First-principles data

CuGaPt4(100) surface (C2/m), 11.0-Å-thick slab; HSE06; calculated energy gap 0.00 eV
hexagonal Pt3U(0001) surface, 5.0-Å-thick slab; PBEsol; WF 4.59 eV
Mo3Nb2Se10 (Cm); HSE06+D3(BJ); calculated energy gap 0.00 eV
N3Sc2Zr (P-3m1); r2SCAN+SOC (remark: doubtful: it includes the strain energy of another functional's geometry); ΔHf -2.15 eV per atom
B2NP (R3m); PET-MAD-S 1.6 (machine-learned potential); V/N 8.8 Å3/atom
ordered Sn0.5Ge0.5 (P3m1), neutral Sn self-interstitial (Sn_i), germanium-rich, 36 atoms/cell; SG4 (remark: doubtful: it includes the strain energy of another functional's geometry); defect formation energy 0.15 eV
ZnWO4 (P2/c), P substituting for Zn, 1 in 8; PBEsol (remark: doubtful); calculated widest gap in the density of states around EF 1.408 eV
AlLa3O(100) surface (Cmcm), 3.8-Å-thick slab; PBEsol; WF 2.35 eV
2H-S2Ta, La-on-Ta substitution (La_Ta), 1/8 substitution; HISS (remark: doubtful: the cells may differ in a second way, such as a distortion that only some of them made, so their differences needn't come from the stated change); density of electronic states g(E) within roughly 0.4 eV on either side of the Fermi level 0.221 states/eV per atom
As4Fe4P3Sb (Cm); PBEsol; ΔHf -0.39 eV per atom
MgN2Zn2 (P-3m1); HSE06; calculated energy gap 1.47 eV
CGa6Hf10 (P-31m), neutral Hf-on-Ga antisite defect (Hf_Ga), supercell size: 34 atoms; r2SCAN; average outward breathing displacement of the defect's nearest neighbours 0.013 Å; maximum atomic displacement in the host lattice 0.195 Å